First-principles data

Calculations on free-standing GaSe monolayer with Bi at the Ga site with r2SCAN+rVV10 (remark: not checked against measurements) yield a q = 0 formation energy w.r.t. solid Bi and solid Ga of 2.34 eV.
Calculations on substitutional F at one S site next to a vacant S site in the same S plane of freestanding single-layer 2H-MoS2 with rev-vdW-DF2 (remark: not checked against measurements) yield a formation energy for q = 0, chemical potentials from F2 gas and α-S of 2.14 eV.
Calculations on Sn on W's site beside a vacancy of S in free-standing monolayer 2H-WS2 with HSE06 hybrid DFT (remark: a lower bound, as the guest's own compounds aren't counted; not checked against measurements) yield a neutral defect formation energy under W-rich conditions, with μ_Sn referenced to α-Sn of 6.15 eV and a neutral defect formation energy under S-rich conditions, with μ_Sn referenced to α-Sn of 4.78 eV.
Calculations on N on S's site in free-standing monolayer 1T-ZrS2 with r2SCAN+rVV10 (remark: depends on the cell's size; a lower bound, as the guest's own compounds aren't counted; not checked against measurements) yield a formation energy of the neutral defect under Zr-rich conditions, with μ_N referenced to N2 gas of -0.82 eV and a formation energy of the neutral defect under S-rich conditions, with μ_N referenced to N2 gas of 1.77 eV.
With HSE06 hybrid DFT, we obtain for S_Se in free-standing monolayer 1T-SnSe2 (remark: a lower bound, as the guest's own compounds aren't counted; not checked against measurements) a neutral defect formation energy under Sn-rich conditions, with μ_S referenced to α-S of -0.66 eV and a neutral defect formation energy under Se-rich conditions, with μ_S referenced to α-S of -0.05 eV.
With rev-vdW-DF2, we obtain for free-standing InSe monolayer with Ge at the Se site (remark: not checked against measurements) a formation energy when neutral (from diamond-structure Ge and solid Se) of 2.56 eV.
Calculations on O at the Se position paired with a vacancy of Se across the layer in a free-standing 2H-MoSe2 monolayer with rev-vdW-DF2 (remark: a lower bound, as the guest's own compounds aren't counted; not checked against measurements) yield a formation energy of the neutral defect under Mo-rich conditions, with μ_O referenced to O2 gas of -1.06 eV and a formation energy of the neutral defect under Se-rich conditions, with μ_O referenced to O2 gas of 0.78 eV.
With r2SCAN+rVV10, we obtain for Si on Mo's site in free-standing monolayer 2H-MoTe2 (remark: a lower bound, as the guest's own compounds aren't counted; not checked against measurements) an energy of formation when neutral, molybdenum-rich, taking silicon from its diamond-structure crystal of 2.92 eV and an energy of formation when neutral, tellurium-rich, taking silicon from its diamond-structure crystal of 2.26 eV.
Calculations on Si on an outer site of N in free-standing monolayer WSi2N4 with r2SCAN+rVV10 (remark: depends on the cell's size; not checked against measurements) yield a formation energy when neutral (from diamond-structure Si and N2 gas) of 5.39 eV.
With rev-vdW-DF2, we obtain for Se on W's site in free-standing monolayer 2H-WSe2 (remark: not checked against measurements) a formation energy when neutral (from solid Se and bcc W) of 4.68 eV, a ΔEf, neutral charge state, W-rich conditions of 5.42 eV and a ΔEf, neutral charge state, Se-rich conditions of 3.20 eV.
Calculations on single Mo vacancy in a freestanding MoSi2N4 monolayer with r2SCAN+rVV10 (remark: not checked against measurements) yield an E^f[D^0] with bcc Mo as the Mo reservoir of 8.49 eV.
Calculations on O_S in free-standing monolayer 1T-HfS2 with HSE06 hybrid DFT (remark: a lower bound, as the guest's own compounds aren't counted; not checked against measurements) yield a formation energy of the neutral defect under Hf-rich conditions, with μ_O referenced to O2 gas of -4.98 eV and a formation energy of the neutral defect under S-rich conditions, with μ_O referenced to O2 gas of -2.32 eV.
Calculations on Ge replacing B next to a vacant N site in a free-standing h-BN monolayer with r2SCAN+rVV10 (remark: not checked against measurements) yield a formation energy when neutral (from diamond-structure Ge, α-B and N2 gas) of 8.42 eV.
With HSE06 hybrid DFT, we obtain for S replacing one Ge atom in isolated 1L puckered GeS (remark: the same atoms are lower as another defect; not checked against measurements) a formation energy when neutral (from α-S and diamond-structure Ge) of 1.51 eV, a ΔEf, neutral charge state, Ge-rich conditions of 1.95 eV and a ΔEf, neutral charge state, S-rich conditions of 1.07 eV.
With rev-vdW-DF2, we obtain for free-standing GaS monolayer with S at the Ga site (remark: not checked against measurements) a formation energy when neutral (from α-S and solid Ga) of 3.06 eV, a ΔEf, neutral charge state, Ga-rich conditions of 4.34 eV and a ΔEf, neutral charge state, S-rich conditions of 1.78 eV.
Calculations on O2 on Se's site in free-standing monolayer 1T-HfSe2 with rev-vdW-DF2 (remark: depends on the cell's size; the same atoms are lower as another defect; not checked against measurements) yield an E_form (neutral, O2(g) and Se(s) reservoirs) of -4.86 eV.
With r2SCAN+rVV10, we obtain for Bi_S in free-standing monolayer 1T-SnS2 (remark: not checked against measurements) an E_form of the neutral defect relative to elemental solid Bi and α-S of 2.39 eV.
With rev-vdW-DF2, we obtain for In adatom on freestanding monolayer 1T-PtSe2 (remark: not checked against measurements) a ΔEf (q = 0, solid In reference) of 0.68 eV.
Calculations on tungsten atom replacing tellurium in a free-standing 2H-WTe2 monolayer with rev-vdW-DF2 (remark: not checked against measurements) yield a formation energy when neutral (from bcc W and solid Te) of 4.53 eV.
Calculations on P on the Se sublattice in 2D Janus MoSSe (2H, free-standing monolayer) with HSE06 hybrid DFT (remark: not checked against measurements) yield a formation energy when neutral (from black P and solid Se) of 1.61 eV.
With HSE06 hybrid DFT, we obtain for free-standing TiS3 monolayer with Hf at the Ti site (remark: not checked against measurements) a formation energy when neutral (from hcp Hf and hcp Ti) of -0.82 eV.
With HSE06 hybrid DFT, we obtain for S at the Se site of monolayer PdSe2 in the pentagonal phase (free-standing) (remark: a hybrid suits the metal reservoir poorly; a lower bound, as the guest's own compounds aren't counted; not checked against measurements) a neutral defect formation energy under Se-rich conditions, with μ_S referenced to α-S of 0.07 eV and a neutral defect formation energy under Pd-rich conditions, with μ_S referenced to α-S of -0.59 eV.
With HSE06 hybrid DFT, we obtain for an adatom of O on free-standing monolayer 1T-PtS2 (remark: a hybrid suits the metal reservoir poorly; not checked against measurements) a formation enthalpy of the neutral defect with respect to O2(g) of -0.73 eV.
With rev-vdW-DF2, we obtain for OH on P's site in free-standing monolayer phosphorene (remark: not checked against measurements) a formation energy when neutral (from O2 gas, H2 gas and black P) of -1.60 eV and a formation energy when neutral (with P from the monolayer itself and the rest from the elements) of -1.50 eV.